First-principles data

formula	symmetry	method	energy relative to the composition-weighted average of Fe2GaAl and Fe2GaV in their Fm-3m forms [meV atom⁻¹]	polycrystalline Poisson's ratio ν (Hill average)	polycrystalline longitudinal elastic wave velocity v_l [km/s]	isotropic aggregate V_S [km/s]	Debye temperature Θ_D from the average sound velocity [K]
Fe6Ga3AlV2	Immm	PBEsol	4.534	0.279	6.856	3.796	560.6